{"compound": "BaIrIn3", "space_group": "Pnma", "method": "r²SCAN", "dNN(Ir–In) [Å]": 2.65, "dNN(Ba–In) [Å]": 3.46}
{"compound": "trigonal KAgPtF6", "space_group": "P-31c, #163", "method": "r²SCAN", "average K Bader charge [e]": 0.91, "average Ag Bader charge [e]": 0.86, "average Pt Bader charge [e]": 1.99, "average F Bader charge [e]": -0.63}